Q: What does LAK on r2SCAN geometries give for a Ga atom (bonded to 4 O at 1.81 to 1.88 Å) in low-density non-crystalline InGaZnO4 (mass density 5.24 g/cm³) (defect-free quenched configuration #4) (remark: such values missed their lab check; a learned potential made the glass)?
A: The quadrupole coupling C_Q of ⁷¹Ga is 14.6 MHz.